Simulation summary

Task: estimate the PBEsol result for MoRu₅ (space group Cmmm, orthorhombic) (remark: doubtful: two programs disagree under PBEsol).
Answer: extinction coefficient at 589 nm 5.410 and extinction coefficient at 193 nm 2.589

Task: estimate the HSE06+D3(BJ) result for As₄Se₂S₃ (space group C2/c, monoclinic) (ε_[100] = -2.4%, uniaxial) (remark: doubtful).
Answer: extinction coefficient at 589 nm 0.382

Q: What does r2SCAN give for CoB (space group Pnma, orthorhombic) (remark: doubtful: two programs disagree under PBEsol)?
A: The extinction coefficient at 589 nm is 3.853 and the extinction coefficient at 193 nm is 1.809.

Task: estimate the PBEsol result for CaZn₂As₂ (space group P4/nmm, tetragonal) (with the lattice vectors of CaCu₂As₂) (remark: doubtful).
Answer: extinction coefficient at 589 nm 3.296

Task: estimate the TASK result for HfZrPtS3Se3 (space group Cm) (remark: doubtful).
Answer: extinction coefficient at 589 nm 0.882

Task: estimate the HSE06 result for ScBiO₄ (space group Cmmm, orthorhombic) (+1% isotropic strain within the (010) plane) (remark: doubtful: two programs disagree under PBEsol).
Answer: extinction coefficient at 589 nm 0.012, refractive index at 193 nm 2.173 and extinction coefficient at 193 nm 0.462

Task: estimate the r2SCAN result for BaZrV₂O₈ (space group P3̄m1, trigonal) (remark: doubtful: two programs disagree under PBEsol).
Answer: extinction coefficient at 589 nm 0.000 and extinction coefficient at 193 nm 0.901

Task: estimate the PBEsol result for Ti₃Ge (space group Pm3̄n, cubic) (remark: doubtful: two programs disagree under PBEsol).
Answer: extinction coefficient at 589 nm 3.024

Q: What does B3PW91 give for Ba₂BiSbO₆ (space group Cm, monoclinic) (remark: doubtful)?
A: The extinction coefficient at 589 nm is 0.215.

Q: What does LDA give for Lu3ScSb4 (space group Pm-3m) (remark: doubtful)?
A: The extinction coefficient at 589 nm is 2.150.

Task: estimate the PBEsol result for B7N2P5 (space group I-4m2) (remark: doubtful).
Answer: extinction coefficient at 589 nm 0.117

Q: What does r2SCAN give for Zn₈SeTe₇ (space group Pmm2, orthorhombic) (strained +2.4% in shear between [100] and [001]) (remark: doubtful)?
A: The extinction coefficient at 589 nm is 0.117 and the extinction coefficient at 193 nm is 2.281.